Computed values

A neutral S antisite on the Sn site (SSn) (next to 3 S and 3 Se) in SnGeSSe3 (space group P3m1, No. 156) (simulation box of 36 atoms) was studied in r²SCAN+D3(BJ), where its mean outward relaxation of the nearest neighbours around the defect equals -0.071 Å and its maximum atomic displacement in the host lattice equals 0.160 Å.
A S substitutional on As (SAs) (site 1 of 2) in In3PAsSb (space group Pm, No. 6) (1 of 4 replaced) was studied in TM (remark: doubtful), where its energy of substitution equals -0.16 eV.